{"formula": "KNbO3", "sg": "P21/c", "xc": "DFT (PBEsol)", "remark": "with most of the surface rearranged", "area-averaged γ of the equilibrium crystal shape (ECS) [J m⁻²]": 0.36, "area fraction of the dominant facet family in the Wulff shape [%]": 43, "equilibrium morphology flatness": 1.08, "elongation of the equilibrium crystal habit": 1.85, "equilibrium morphology sphericity": 0.85, "formation energy of a 5 nm nanoparticle [eV atom⁻¹]": -2.514}
{"formula": "Ba2Nb7O8Se2", "sg": "I4/mmm", "xc": "r2SCAN meta-GGA", "area-averaged γ of the equilibrium crystal shape (ECS) [J m⁻²]": 0.46, "area fraction of the dominant facet family in the Wulff shape [%]": 74, "equilibrium morphology flatness": 5.46, "elongation of the equilibrium crystal habit": 1, "equilibrium morphology sphericity": 0.58, "formation energy of a 5 nm nanoparticle [eV atom⁻¹]": -2.256}
{"formula": "Cr5S9", "sg": "R-3m", "xc": "r2SCAN meta-GGA", "area-averaged γ of the equilibrium crystal shape (ECS) [J m⁻²]": 0.46, "area fraction of the dominant facet family in the Wulff shape [%]": 52, "equilibrium morphology flatness": 1.59, "elongation of the equilibrium crystal habit": 1, "equilibrium morphology sphericity": 0.88, "formation energy of a 5 nm nanoparticle [eV atom⁻¹]": -0.780}
{"formula": "Co2AuSe4", "sg": "Fd-3m", "xc": "r²SCAN+rVV10", "remark": "with most of the surface rearranged", "area-averaged γ of the equilibrium crystal shape (ECS) [J m⁻²]": 0.92, "equilibrium morphology flatness": 1, "elongation of the equilibrium crystal habit": 1, "equilibrium morphology sphericity": 0.96, "formation energy of a 5 nm nanoparticle [eV atom⁻¹]": -0.140}
{"formula": "Ti4Ge2C3", "sg": "R-3m", "xc": "r2SCAN meta-GGA", "area-averaged γ of the equilibrium crystal shape (ECS) [J m⁻²]": 1.61, "equilibrium morphology flatness": 1.14, "elongation of the equilibrium crystal habit": 1, "formation energy of a 5 nm nanoparticle [eV atom⁻¹]": -0.637}
{"formula": "Zr6ON6", "sg": "R3m", "xc": "r2SCAN meta-GGA", "area-averaged γ of the equilibrium crystal shape (ECS) [J m⁻²]": 1.10, "equilibrium morphology flatness": 2.78, "formation energy of a 5 nm nanoparticle [eV atom⁻¹]": -1.901}
{"formula": "K2Se2", "sg": "P-62m", "xc": "r²SCAN+rVV10", "remark": "with most of the surface rearranged", "area-averaged γ of the equilibrium crystal shape (ECS) [J m⁻²]": 0.32, "area fraction of the dominant facet family in the Wulff shape [%]": 48, "equilibrium morphology flatness": 1, "elongation of the equilibrium crystal habit": 1.02, "equilibrium morphology sphericity": 0.94, "formation energy of a 5 nm nanoparticle [eV atom⁻¹]": -1.025}
{"formula": "FePd8", "sg": "I4/mmm", "xc": "r2SCAN meta-GGA", "area-averaged γ of the equilibrium crystal shape (ECS) [J m⁻²]": 1.65, "area fraction of the dominant facet family in the Wulff shape [%]": 56, "equilibrium morphology flatness": 1, "elongation of the equilibrium crystal habit": 1.04, "equilibrium morphology sphericity": 0.94, "formation energy of a 5 nm nanoparticle [eV atom⁻¹]": 0.089}
{"formula": "Ti5N6", "sg": "Cmmm", "xc": "r2SCAN meta-GGA", "area-averaged γ of the equilibrium crystal shape (ECS) [J m⁻²]": 1.18, "area fraction of the dominant facet family in the Wulff shape [%]": 40, "equilibrium morphology flatness": 1.26, "elongation of the equilibrium crystal habit": 1.15, "equilibrium morphology sphericity": 0.80, "formation energy of a 5 nm nanoparticle [eV atom⁻¹]": -1.645}
{"formula": "Sr2Pt2Al", "sg": "Immm", "xc": "r2SCAN meta-GGA", "area-averaged γ of the equilibrium crystal shape (ECS) [J m⁻²]": 0.79, "area fraction of the dominant facet family in the Wulff shape [%]": 32, "equilibrium morphology flatness": 1.26, "elongation of the equilibrium crystal habit": 1.06, "equilibrium morphology sphericity": 0.94, "formation energy of a 5 nm nanoparticle [eV atom⁻¹]": -0.792}
{"formula": "full-Heusler LiPd2Si", "xc": "r2SCAN meta-GGA", "area-averaged γ of the equilibrium crystal shape (ECS) [J m⁻²]": 1.05, "equilibrium morphology flatness": 1, "elongation of the equilibrium crystal habit": 1, "equilibrium morphology sphericity": 0.93, "formation energy of a 5 nm nanoparticle [eV atom⁻¹]": -0.570}
{"formula": "KSc5Hf2Se12", "sg": "C2/m", "xc": "r²SCAN+rVV10", "area-averaged γ of the equilibrium crystal shape (ECS) [J m⁻²]": 0.42, "area fraction of the dominant facet family in the Wulff shape [%]": 52, "equilibrium morphology flatness": 2.28, "elongation of the equilibrium crystal habit": 1.11, "equilibrium morphology sphericity": 0.79, "formation energy of a 5 nm nanoparticle [eV atom⁻¹]": -1.722}
{"formula": "Sn2GeO4", "sg": "P42/mbc", "xc": "r2SCAN meta-GGA", "area-averaged γ of the equilibrium crystal shape (ECS) [J m⁻²]": 0.30, "area fraction of the dominant facet family in the Wulff shape [%]": 43, "equilibrium morphology flatness": 1, "elongation of the equilibrium crystal habit": 2.59, "equilibrium morphology sphericity": 0.83, "formation energy of a 5 nm nanoparticle [eV atom⁻¹]": -1.501}
{"formula": "La5Si4", "sg": "P41212", "xc": "r2SCAN meta-GGA", "area-averaged γ of the equilibrium crystal shape (ECS) [J m⁻²]": 0.94, "area fraction of the dominant facet family in the Wulff shape [%]": 35, "equilibrium morphology flatness": 1.05, "elongation of the equilibrium crystal habit": 1, "equilibrium morphology sphericity": 0.97, "formation energy of a 5 nm nanoparticle [eV atom⁻¹]": -0.560}
{"formula": "HfTaC2", "sg": "R-3m", "xc": "r2SCAN meta-GGA", "area-averaged γ of the equilibrium crystal shape (ECS) [J m⁻²]": 1.75, "area fraction of the dominant facet family in the Wulff shape [%]": 100, "equilibrium morphology flatness": 1, "elongation of the equilibrium crystal habit": 1, "equilibrium morphology sphericity": 0.81, "formation energy of a 5 nm nanoparticle [eV atom⁻¹]": -0.740}
{"formula": "Gd2SiO5", "sg": "P21/c", "xc": "r²SCAN+rVV10", "area-averaged γ of the equilibrium crystal shape (ECS) [J m⁻²]": 1.15, "area fraction of the dominant facet family in the Wulff shape [%]": 28, "equilibrium morphology flatness": 1.15, "elongation of the equilibrium crystal habit": 1.07, "equilibrium morphology sphericity": 0.88, "formation energy of a 5 nm nanoparticle [eV atom⁻¹]": -3.504}